Simulation summary

Task: estimate the r2SCAN+rVV10 result for the etch step *ZrF + HF(g) → *ZrF-F + H (on 1 O), where F is shared with Zr (HF splitting its H-F bond; once the site has reacted with 1 HF) on unmodified (-111) face of monoclinic-phase ZrO2 (1.33 nm² cell).
Answer: length of the newly formed Zr-F bond in the product 2.26 Å